According to r2SCAN+U, a NiTeO₃(001) slab (Pnma) has an IP of 5.94 eV.